First-principles data

formula, system, functional, remark, result
clean wz-ZnO(10-10) surface, "ordered monolayer of the amine C4H11N (R-NH2 → RNH2*, R = butyl)", rev-vdW-DF2, this kind of calculation missed its lab check, "most stable coverage by energy per molecule (among 2.98, 3.98 and 4.47) 2.98 molecules/nm²"
unpassivated (110) face of rutile-structured TiO2, "ordered monolayer of the sulfonic acid C4H10O3S (R-SO3H → RSO3* + H*, R = butyl, H* on a surface anion)", optB88-vdW on rev-vdW-DF2 geometries, "this kind of calculation missed its lab check; sensitive to the slab's thickness; at one density or more, not every molecule is bonded to the surface; at one density or more, protons moved, so the layer isn't quite the equation's product", "most stable coverage by energy per molecule (among 2.61, 3.49 and 5.23) 2.61 molecules/nm²"
bare RuAl(110), "ordered monolayer of the amine C12H27N (R-NH2 → RNH2*, R = dodecyl)", r2SCAN+rVV10 on rev-vdW-DF2 geometries, this kind of calculation missed its lab check; r2SCAN+rVV10's magnetism here may be an artefact, "most stable coverage by energy per molecule (among 3.19, 3.99 and 5.32) 3.19 molecules/nm²"
uncoated MgO(100) substrate, "ordered monolayer of the alcohol C18H38O (R-OH → RO* + H*, R = octadecyl, H* on a surface anion)", BEEF-vdW on rev-vdW-DF2 geometries, "this kind of calculation missed its lab check; at one density or more, protons moved, so the layer isn't quite the equation's product", "most stable coverage by energy per molecule (among 3.25, 3.79 and 4.55) 4.55 molecules/nm²"